r2SCAN ΔSCF on r2SCAN+rVV10 geometries gives a surface Hf atom (bonded to 4 O and 2 F, and to Cl of the adsorbate; 1.0 Å below the adsorbate-free surface's top heavy atom) beside intact adsorbed TiCl4 on monoclinic HfO2 with a fluorinated (001) face carrying bridging fluorine at an areal density of 7.6 nm⁻² (coverage = 0.95/nm2) (remark: its lab check passed, but had no case like this; one of several forms of this termination; the surface is metastable, as it has a lower form; less sure for a transition metal in a compound) a ΔBE(Hf 4f7/2) vs. the substrate peak of 0.06 eV, an initial-state component of the Hf 4f7/2 binding energy shift with respect to the substrate line of -0.13 eV and a relaxation contribution to the Hf 4f7/2 chemical shift with respect to the substrate peak of 0.19 eV.